WC run on NbNiPt [Pmmm], superlattice with 1/1 periodicity finished: DOS within ~0.4 eV of EF = 0.711 states/eV per atom
r²SCAN run on Co₂Ge₂MoPd [P4mm] (remark: doubtful: the average over energy may be far from the value at the Fermi level itself, and can even change the other way) finished: DOS within ~0.4 eV of EF = 0.893 states/eV per atom
PBEsol run on Ag2Au [P-3m1] finished: DOS within ~0.4 eV of EF = 0.264 states/eV per atom
PBEsol run on Pd2NiPtSi2 [P21/m], 4 + 4 superlattice (remark: doubtful: the k-mesh, or the interpolation on it, may be too coarse) finished: DOS within ~0.4 eV of EF = 0.226 states/eV per atom
r²SCAN run on NiS₃Sr [P6₃/mmc] (remark: doubtful: the average over energy may be far from the value at the Fermi level itself, and can even change the other way) finished: DOS within ~0.4 eV of EF = 0.392 states/eV per atom
AM05+U run on Sc2ZrO [P63/mmc] finished: DOS within ~0.4 eV of EF = 0.940 states/eV per atom
HSE06 run on AlRe₄W [F-43m] finished: DOS within ~0.4 eV of EF = 0.666 states/eV per atom
PBEsol run on GdPd₂Zr₂ [I4/mmm] finished: DOS within ~0.4 eV of EF = 1.532 states/eV per atom, degree of spin polarisation around EF = -44.14 %, largest local spin magnetic moment μ_spin = 6.852 Bohr magnetons
r²SCAN+SOC run on AuPt₂Sr₄Zn [P-6m2] finished: DOS within ~0.4 eV of EF = 0.577 states/eV per atom
PBEsol run on CoGaMnTi [F-43m] finished: DOS within ~0.4 eV of EF = 0.984 states/eV per atom, degree of spin polarisation around EF = -63.69 %, largest local spin magnetic moment μ_spin = 0.892 Bohr magnetons
r²SCAN run on CaPd₂SiSn [I4mm] finished: DOS within ~0.4 eV of EF = 0.479 states/eV per atom
MS-B86bl run on AuNi₂Pd₂ [Pmmm], superlattice with 1/1 periodicity finished: DOS within ~0.4 eV of EF = 0.910 states/eV per atom, degree of spin polarisation around EF = -58.33 %, largest local spin magnetic moment μ_spin = 0.947 Bohr magnetons
PBEsol run on RhSSi [P2₁/c] finished: DOS within ~0.4 eV of EF = 0.178 states/eV per atom
M11-L run on Cd₆LaY [P4/mmm], superlattice with 1/1 periodicity finished: DOS within ~0.4 eV of EF = 0.327 states/eV per atom
HSEsol+SOC run on Ge₂LuY [Pbcm], superlattice with 2/2 periodicity finished: DOS within ~0.4 eV of EF = 0.376 states/eV per atom
optB88-vdW run on In₃Ir₄Pb₃ [P2/m], superlattice with 1/1 periodicity finished: DOS within ~0.4 eV of EF = 0.512 states/eV per atom
vdW-DF2 run on Fe₂InS₂ [I4/mmm] finished: DOS within ~0.4 eV of EF = 0.434 states/eV per atom
r²SCAN run on CuGePZr [P4/nmm] finished: DOS within ~0.4 eV of EF = 0.164 states/eV per atom
LDA run on S₂Se₂SnZr [Cm] finished: DOS within ~0.4 eV of EF = 0.263 states/eV per atom
LDA run on As₂BaIn₄P₂Sr₃ [I4mm], superlattice with 1/1 periodicity finished: DOS within ~0.4 eV of EF = 0.309 states/eV per atom
HSE06+D3(BJ) run on MoSe₄Zr [Cm] finished: DOS within ~0.4 eV of EF = 0.344 states/eV per atom
LDA run on V₄W [I4/m] finished: DOS within ~0.4 eV of EF = 1.395 states/eV per atom
HSE03 run on AlGaNiPtZr₈ [P4], superlattice with 2/2 periodicity finished: DOS within ~0.4 eV of EF = 1.034 states/eV per atom
r²SCAN run on AlHfNZr₂ [Cmcm] finished: DOS within ~0.4 eV of EF = 0.518 states/eV per atom
v2-sregTM run on Au₃Sn [Imm2] finished: DOS within ~0.4 eV of EF = 0.339 states/eV per atom
HSE06+D3(BJ) run on NbSSe [R3m], superlattice with 1/1 periodicity finished: DOS within ~0.4 eV of EF = 0.600 states/eV per atom, Voigt–Reuss–Hill shear modulus = 40.46 GPa, E_Hill = 99.79 GPa, second-order elastic constant C11 = 192.3 GPa, second-order elastic constant C12 = 60.49 GPa, second-order elastic constant C13 = 9.25 GPa
PBEsol run on HfSeTeZr [Pm], superlattice with 2/2 periodicity finished: DOS within ~0.4 eV of EF = 0.396 states/eV per atom
MS2 run on Co₂GeIr₂Si [P4mm], superlattice with 1/1 periodicity (remark: doubtful: the cells may be in different spin or electronic states, so their differences needn't come from the stated change) finished: DOS within ~0.4 eV of EF = 0.721 states/eV per atom
LDA run on HfTe₃Ti [P2₁/m] finished: DOS within ~0.4 eV of EF = 0.690 states/eV per atom
HSE06 run on AgBPt [P-6m2], superlattice with 2/2 periodicity finished: DOS within ~0.4 eV of EF = 0.211 states/eV per atom
LDA run on AuCaCoGeSi [Imm2], superlattice with 1/1 periodicity finished: DOS within ~0.4 eV of EF = 0.674 states/eV per atom, degree of spin polarisation around EF = -15.19 %, largest local spin magnetic moment μ_spin = 0.730 Bohr magnetons
WC run on AlCr₄InMn₆ [P4/mmm], superlattice with 1/1 periodicity finished: DOS within ~0.4 eV of EF = 0.955 states/eV per atom